DFT results

orthorhombic SnGe3O8 (space group Cmmm, no. 65), temperature: 300 by Boltzmann equation in PET-MAD, on a structure that the potential relaxed and DFT didn't → orientationally averaged κph at T = 300 K from the BTE with MLIP force constants 27.90 W m⁻¹ K⁻¹, lattice thermal conductivity along the most conductive direction at 300 K from the Boltzmann transport equation with a machine-learned potential 35.65 W m⁻¹ K⁻¹, lowest directional lattice thermal conductivity at 300 K from the Boltzmann transport equation with a machine-learning interatomic potential 22.40 W m⁻¹ K⁻¹, max-to-min anisotropy ratio of the phonon thermal conductivity at 300 K from BTE calculations with a machine-learned force field 1.59, isotropic average of κl at 300 K in the absence of isotopic disorder (MLFF-based Boltzmann transport calculation) 29.16 W m⁻¹ K⁻¹, mean frequency-normalised phonon linewidth at 300 K from MLIP-based Boltzmann transport 0.98 %
orthorhombic GaInAsP (space group I212121, no. 24) by hybrid DFT (HSE06) → cell volume per atom 24 Å^3/atom
LiCu2As (space group F-43m), start: r²SCAN by G0W0 from r²SCAN → G0W0 quasiparticle lifetime of electrons 2 eV above the Fermi level 9.1 fs, G₀W₀ IMFP for 2 eV electrons 7.2 nm, τh at 2 eV (G₀W₀) 10.9 fs, hole λ_inel (2 eV, G₀W₀) 2.7 nm, G₀W₀ IMFP for 5 eV electrons 2.2 nm
monoclinic Ge5P6Se5 (space group Pm, no. 6) by r²SCAN+rVV10 → ΔHf -0.1 eV atom⁻¹